Calculated properties

## amorphous HfO2 film surface with an areal OH density of 6.7/nm², reaction O-H* + HfCl4 → O-HfCl3* + HCl at a full inhibitor layer of methanethiol (bound by MeSH + OH* → CH3S* + H2O; 3.3 per nm²), 1.19 nm² cell, gas at 10 Pa
transition-state theory on r²SCAN+rVV10 results
remark: not checked against measurements; one patch of a glass that a learned potential made; with estimated vibrations
Arrhenius Ea of the reaction from the adsorbed state at 250 °C: 0.53 eV
log10 of the attempt frequency for reaction from the adsorbed state in s⁻¹ at 250 °C: 13.1
log10 of the forward rate constant from the adsorbed state (s⁻¹) at 250 °C: 8.0
log10(k_rev/s⁻¹) at 250 °C: 6.6
−kB d ln k_des/d(1/T) of the gaseous product at 250 °C: 0.37 eV
log10 of the attempt frequency for desorption of the volatile product in s⁻¹ at 250 °C: 14.2